## V_O + 2 F near the m-HfO2(001)/a-SiO2 interface, 1.5 Å from interface 1, on the monoclinic HfO2 side
hybrid DFT (HSE06) results
remark: one site in one model; not checked against measurements
binding energy against dissociation into 2 free F atoms (positive = bound), with charge 0 conserved: 12.24 eV
binding energy against dissociation into 2 free F atoms (positive = bound), with charge -1 conserved: 12.07 eV
binding energy against dissociation into 2 free F atoms (positive = bound), with charge -2 conserved: 11.93 eV
binding energy (positive if bound) relative to 2 free F atoms (Fermi level at the CBM of monoclinic HfO2): 12.07 eV